{"formula": "free-standing monolayer h-BN with a four-atom hole (one N and its three neighbours) whose 6 rim atoms each carry one H, plus one adsorbed Fe atom", "case": "adatom at its binding site", "xc": "r2SCAN+rVV10", "Bader charge of Fe [e]": 0.12, "Hirshfeld moment of Fe [μB]": 3.79, "net spin moment [μB]": 4, "shortest Fe-B distance [Å]": 2.21}
{"formula": "TiSi2", "sg": "Fddd", "case": "Fe migration by the interstitial mechanism, axes a < b < c", "xc": "r2SCAN", "Bader charge of Fe (at the transition state) [e]": -0.35, "magnetic moment of Fe (at the transition state) [μB]": 2.11, "relaxation volume (at the transition state) [Å³]": 17.2, "shortest Fe-Si distance (at the transition state) [Å]": 2.20, "shortest Fe-Ti distance (at the transition state) [Å]": 2.47}
{"formula": "InP", "sg": "F-43m", "case": "Fe on In's site at the intrinsic stacking fault on (111), charge 0", "xc": "r2SCAN (VASP)", "Bader charge of Fe (on the site nearest the fault plane) [e]": 0.9, "shortest Fe-P distance (on the site nearest the fault plane) [Å]": 2.376, "displacement of Fe off its site (on the site nearest the fault plane) [Å]": 0.01, "Bader charge of Fe (far from the fault) [e]": 0.9, "shortest Fe-P distance (far from the fault) [Å]": 2.375, "displacement of Fe off its site (far from the fault) [Å]": 0.01}
{"formula": "RuAl", "sg": "Pm-3m", "case": "Fe on Al's site at the top of the slip by [001] on (110)", "xc": "r2SCAN", "remark": "this method probably overstates the magnetism", "Bader charge of Fe (on the site nearest the fault plane) [e]": 0.49, "distance from Fe to its nearest atom (on the site nearest the fault plane) [Å]": 2.437, "Bader charge of Fe (far from the fault) [e]": 0.53, "distance from Fe to its nearest atom (far from the fault) [Å]": 2.552}